We ran transition-state theory on rev-vdW-DF2//r2SCAN+rVV10 on the etch step (*Si)SiF3 + H2O(g) → *SiH + SiF3(OH)(g) (H2O breaking the last Si-Si back bond; once the site has reacted with 2 HF) on (110) surface of silicon with every outermost atom terminated by a single hydrogen atom (1.25 nm² slab model) (remark: r2SCAN+rVV10 missed its lab check on barriers) and found that its log10 of the forward rate per vacant site (s⁻¹) from the gas at a reactant partial pressure of 1 Torr and 25 °C is -14.2, its log10 of the forward rate per vacant site (s⁻¹) from the gas at a reactant partial pressure of 1 Torr and 250 °C is -7.3, its log10 of the forward rate per vacant site (s⁻¹) from the gas at a reactant partial pressure of 1 Torr and 600 °C is -3.6 and its log10 of the forward rate constant (s⁻¹) at 25 °C, starting from the adsorbed reactant is -8.2.

When the etch step (*O)2SiF2 + NH3(g) → (*O)SiF2(NH2) + *OH (NH3 breaking the Si-O back bond; once the site has reacted with 1 HF) on hydroxylated (101) face of α-cristobalite (SiO2) bearing 4.9 Q³ silanols per nm² (1.63 nm² slab model) is calculated with transition-state theory on HSE06-D3(BJ)//r2SCAN+rVV10 with a CCSD(T) cluster correction (remark: r2SCAN+rVV10 missed its lab check on barriers), the log10 of the forward rate per vacant site (s⁻¹) from the gas at a reactant partial pressure of 1 Torr and 25 °C is -15.0, the log10 of the forward rate per vacant site (s⁻¹) from the gas at a reactant partial pressure of 1 Torr and 250 °C is -7.8, the log10 of the forward rate per vacant site (s⁻¹) from the gas at a reactant partial pressure of 1 Torr and 600 °C is -3.8, the log10 of the forward rate constant (s⁻¹) at 25 °C, starting from the adsorbed reactant is -15.0, the log10 of the forward rate constant (s⁻¹) at 250 °C, starting from the adsorbed reactant is -3.5 and the log10 of the forward rate constant (s⁻¹) at 600 °C, starting from the adsorbed reactant is 2.7.